Simulation summary

compound & space group & theory & result & expt. \\
\hline
Ni2FeO4 & Fd-3m & GGA-PBEsol & room-temperature resistivity 320 μΩ-cm & - \\
kieserite-type MgSeO4·H2O & C2/c & r²SCAN & E_f -1.4 eV/atom & MgSeO4(H2O)1 (phase not stated): formation enthalpy -1294.4 kJ/mol, or -1.4906 eV/atom (298 K) \\